Formula; Symmetry; Method; V/N [Å3/atom]
SeTeZn₂; Cm, No. 8; PET-OMAD-S (machine-learned potential); 25.1
Ag₂HfSc; P4/mmm, No. 123; rev-vdW-DF2; 19.7
AlGaInN₄Sc; Pm, No. 6; DFT-PBEsol; 12.8
NiPt₃Si₄; Pmc2₁, No. 26; DFT-PBEsol; 14.2